First-principles data

Crystal; Symmetry; System; Functional; Magnetic moment [μB/atom]
FeTi2Ga2; P4/mbm; -; WC; 0.17
Cd4MnS4Se; I-4, No. 82; spins alternating (101) planes; DFT-r2SCAN; 0.00
VFeCoGa; F-43m; -; v2-sregTM; 0.25
Co3Ru2Cu2; C2/m, No. 12; -; DFT-HSE06; 1.11